First-principles data

With DFT (r2SCAN), we obtain for an O atom (bonded to 1 Ga and 2 Zn at 1.80 to 1.95 Å) in low-density amorphous InGaZnO$_4$ (5.24 g/cm³) (pristine, quenched model 3) (remark: such values missed their lab check; a learned potential made the glass; the sign means little, as η is near 1) a C_Q(¹⁷O) of -3.62 MHz and an EFG asymmetry parameter η of 0.97.